Crystal  Symmetry  Case  Theory  Result
Mg7CuPb4  Fd-3m  far pair  vdW-DF3-opt2  density of states within about 0.4 eV of the Fermi energy 0.231 states/eV per atom
Mg15Sb  P-6m2  neutral Sb antisite on the Mg site (site 2 of 5), 48 atoms/cell  r2SCAN+rVV10  density of states within about 0.4 eV of the Fermi energy 0.393 states/eV per atom
ordered Hf0.5Zr0.5S1.25Te0.75  P1  neutral S monovacancy (site 2 of 5), 24 atoms/cell  rev-vdW-DF2  density of states within about 0.4 eV of the Fermi energy 0.429 states/eV per atom
Rh4InSe8  F-43m  -  LDA  density of states within about 0.4 eV of the Fermi energy 0.555 states/eV per atom
Hf2PdAg3  P4mm  neutral Ag monovacancy (next to 4 Ag, 5 Hf and 1 Pd), 24 atoms/cell  optPBE-vdW  density of states within about 0.4 eV of the Fermi energy 0.485 states/eV per atom
orthorhombic lanthanum titanium trioxide  -  Pt substitutional on Ti, on 1 of 8 sublattice sites  rMS-RPBEl  density of states within about 0.4 eV of the Fermi energy 0.396 states/eV per atom
Zr3AlO  Cmcm  neutral H in an interstitial position, 30 atoms/cell  LDA  density of states within about 0.4 eV of the Fermi energy 0.597 states/eV per atom
Ir3Rh3Ti2  Pmmm  -  r2SCAN  density of states within about 0.4 eV of the Fermi energy 0.754 states/eV per atom
BaSr2Zn  C2/m  neutral Zn vacancy, 32-atom cell  r2SCAN  density of states within about 0.4 eV of the Fermi energy 1.017 states/eV per atom
TiMo3S2Te6  P3m1  -  OFR2  density of states within about 0.4 eV of the Fermi energy 0.288 states/eV per atom
LaCoC  P2_1/c  -  PBEsol  density of states within about 0.4 eV of the Fermi energy 0.545 states/eV per atom; arithmetic mean of the Voigt and Reuss shear moduli 44.99 GPa; VRH-averaged elastic modulus E 120.9 GPa; νH 0.344; longitudinal wave speed cL in a polycrystal 4.955 km/s; shear sound speed (polycrystalline) 2.417 km/s
Ca2AgCu3Sn4  C222  -  v2-sregTM  density of states within about 0.4 eV of the Fermi energy 0.390 states/eV per atom